First-principles data

Sc2Se3 (space group Immm) by DFT-HSE06 → calculated smallest direct band-gap energy E<sub>g</sub>,dir 2.17 eV, calculated E<sub>g</sub> (with SOC) 1.35 eV [experiment: Sc2Se3 (Fddd): band gap = 2.13 eV]
SrCl2F8 (space group I422) by DFT-HSE06 → calculated smallest direct band-gap energy E<sub>g</sub>,dir 5.47 eV, calculated E<sub>g</sub> (with SOC) 5.40 eV
TlTbP2Se6 (space group P21) by DFT-HSE06 (remark: 4f levels left out) → calculated smallest direct band-gap energy E<sub>g</sub>,dir 2.34 eV, calculated E<sub>g</sub> (with SOC) 2.04 eV, calculated SOC-corrected minimum direct gap 2.32 eV
BaOs<sub>2</sub>F<sub>12</sub> (space group No. 2) by DFT-HSE06 → calculated smallest direct band-gap energy E<sub>g</sub>,dir 3.69 eV
C<sub>16</sub>H<sub>20</sub>N<sub>2</sub>OS (space group No. 2) by DFT-HSE06 → calculated smallest direct band-gap energy E<sub>g</sub>,dir 4.15 eV, calculated E<sub>g</sub> (with SOC) 4.07 eV
Sr<sub>2</sub>Pb<sub>2</sub>CuFeO<sub>6</sub> (space group No. 26) by r2SCAN+U → calculated smallest direct band-gap energy E<sub>g</sub>,dir 1.95 eV, calculated E<sub>g</sub> (with SOC) 1.35 eV
Tl<sub>2</sub>TbHoSe<sub>4</sub> (space group No. 10) by r2SCAN+rVV10 (remark: 4f levels left out) → calculated smallest direct band-gap energy E<sub>g</sub>,dir 1.48 eV, calculated E<sub>g</sub> (with SOC) 1.33 eV, calculated SOC-corrected minimum direct gap 1.43 eV
RbLi6OsO6 (space group R-3m) by DFT-HSE06 → calculated smallest direct band-gap energy E<sub>g</sub>,dir 3.23 eV
Ag<sub>2</sub>GaSbS<sub>4</sub> (space group No. 31) by DFT-HSE06 → calculated smallest direct band-gap energy E<sub>g</sub>,dir 2.30 eV, calculated E<sub>g</sub> (with SOC) 1.99 eV, calculated SOC-corrected minimum direct gap 2.27 eV
TlMnScBr6 (space group P-31c) by DFT-HSE06 → calculated smallest direct band-gap energy E<sub>g</sub>,dir 3.76 eV, calculated E<sub>g</sub> (with SOC) 3.60 eV
Ba<sub>6</sub>Y<sub>2</sub>W<sub>3</sub>O<sub>18</sub> (space group No. 166) by DFT-HSE06 → calculated smallest direct band-gap energy E<sub>g</sub>,dir 4.17 eV, calculated E<sub>g</sub> (with SOC) 4.09 eV, calculated SOC-corrected minimum direct gap 4.09 eV
K<sub>2</sub>YNb<sub>5</sub>O<sub>15</sub> (space group No. 65) by GW (G0W0@r2SCAN) → calculated smallest direct band-gap energy E<sub>g</sub>,dir 3.95 eV, Z<sub>VBM</sub> 0.73, spectral weight of the quasiparticle peak at the CBM 0.78, calculated E<sub>g</sub> (with SOC) 3.19 eV, calculated SOC-corrected minimum direct gap 3.94 eV